DFT results

GGA-PBE predicts that Pt6Co5Fe (Cmmm) ((001) in-plane biaxial strain of +3%) (remark: doubtful) has an energy relative to the unstrained cell of 30.24 meV/atom. r²SCAN gives tetragonal Ruddlesden-Popper Hf2Sr3O7 ((001) in-plane biaxial strain of +0.8%) a mean electron mass of 0.52 electron masses. PBE+U gives NbMn2NiO8 (C2/c) an energy of formation of -1.84 eV per atom. r²SCAN gives RuPd (R-3m) a density of 12.14 g/cm³, a mean distance to the nearest neighbour of 2.706 Å, a lattice constant a of 2.706 Å, a lattice constant c of 13.43 Å and a shortest distance from Ru to another atom of 2.706 Å. WC gives Nb2PbBaO6 (P4/mmm) (fixed BaPbTi2O6 cell) (remark: doubtful) a density of states within about 0.2 eV of the Fermi level of 0.260 states/eV per atom. GGA-PBE gives AlZn (Cm) a density of states within about 0.2 eV of the Fermi level of 0.319 states/eV per atom. GGA-PBEsol predicts that defect chalcopyrite zinc gallium selenide (biaxially strained by +2% in the (001) plane, cell otherwise fixed) has a mean electron mass of 0.13 electron masses. r²SCAN gives AlGaP2 (P3m1) (P3m1 configuration, 12% heteroatomic pairs) an energy relative to the P3m1 order with 38% unlike pairs of -1.013 meV/atom. PBE+U predicts that Cr2VO6 (P42/mnm) has a largest spin moment on one atom of 2.710 μB. GGA-PBE gives RhIr3Mn4Si4 (Pm) (-2.4% uniaxial strain parallel to [010]) a longest distance from Ir to its first shell of neighbours of 2.450 Å and a mean transverse strain of 0.951 %. GGA-PBE predicts that SnGe2Se3 (Cm) has a theoretical band gap of 0.46 eV. revTPSS gives FePd2Co2 (R3m) a net moment of 1.37 μB per atom. HSE predicts that a sheet of PtS2 has an ionization potential of 7.04 eV. LDA predicts that Ba3FeN3 (P63/m) (remark: doubtful: it includes the strain energy of another functional's geometry) has an energy of formation of -0.85 eV per atom. r²SCAN predicts that ThRh2 (P63/mmc) (at 1.5 GPa) has a density of states within about 0.2 eV of the Fermi level of 0.248 states/eV per atom. rigid-ion Morse (force field) predicts that Ba2ZrTiO6 (P4/mmm) (+1% uniaxial strain along [001]) has a volume of 13.8 Å³ per atom.